Computed values

1. GeSb2Te4 (R3m), sheet, 1 layer: LDA (remark: doubtful) ionisation energy 5.42 eV
2. ZrSnS4 (P2/m), 2D sheet, number of layers: 3: HSE06 ionisation energy 7.17 eV
3. ordered Sn0.5Ge0.5Se (P21/m), 2D sheet, layer count 1: rev-vdW-DF2 ionisation energy 4.95 eV
4. CdZnTe2 (P3m1), (11-20) surface, 4.5 Å film: PBE ionisation energy 5.61 eV